First-principles data

compound; space group; functional; volume in a learned potential, at its own relaxed structure [Å³ per atom]; formation energy in a learned potential, at its own relaxed structures [eV per atom]; energy above rivals in a learned potential, at its own relaxed structures [meV per atom]
SrMg2Ag2 intermetallic; I4/mmm, No. 139; the learned potential PET-MAD, at its own relaxed structure and not DFT's; 25.46; -0.132; 105
PbFe4O2F10; Amm2, No. 38; the learned potential PET-OMATPES, at its own relaxed structure and not DFT's; 13.95; -2.303; 59
CuNbS3; Cmcm; the learned potential PET-MAD, at its own relaxed structure and not DFT's; 20.62; -0.817; 68
RbAuSn3; P63/mmc; the learned potential PET-MAD, at its own relaxed structure and not DFT's; 29.38; -0.046; 230
CsMnO2 (cesium manganese oxide); C2/c, No. 15; the learned potential PET-OMATPES, at its own relaxed structure and not DFT's; 19.45; -1.870; 87
Ba2Fe2GeAs4; P42/mcm, No. 132; the learned potential PET-OMATPES, at its own relaxed structure and not DFT's; 24.82; -0.530; 164
Cs2Mn2Si2O7; R-3m, No. 166; the learned potential PET-OMATPES, at its own relaxed structure and not DFT's; 20.03; -2.402; 67
TaNiB (tantalum nickel boride); Pnma, No. 62; the learned potential PET-OMATPES, at its own relaxed structure and not DFT's; 10.86; -0.650; -18
W3Ni3Si2C; P-62m, No. 189; the learned potential PET-OMATPES, at its own relaxed structure and not DFT's; 11.81; -0.037; 306
Ti3TaO6 (titanium tantalum oxide); R3, No. 146; the learned potential PET-MAD, at its own relaxed structure and not DFT's; 10.69; -2.951; 108
RbCdI3; Pnma; the learned potential PET-MAD, at its own relaxed structure and not DFT's; 39.97; -1.110; 37
LaMn3N3 (lanthanum manganese nitride); R-3, No. 148; the learned potential PET-OMATPES, at its own relaxed structure and not DFT's; 13.22; -0.662; 194
ThTaBO6; Cmcm, No. 63; the learned potential PET-MAD, at its own relaxed structure and not DFT's; 13.19; -3.249; 96
Na5Ni2Sn5As6 (sodium nickel tin arsenide); P3m1, No. 156; the learned potential PET-OMATPES, at its own relaxed structure and not DFT's; 24.02; -0.364; 36
TiSn2OF6; Cmcm; the learned potential PET-MAD, at its own relaxed structure and not DFT's; 16.94; -2.784; 97
PaCoGaH2 (protactinium cobalt gallium hydride); P-6m2, No. 187; the learned potential PET-OMATPES, at its own relaxed structure and not DFT's; 11.90; -0.277; 118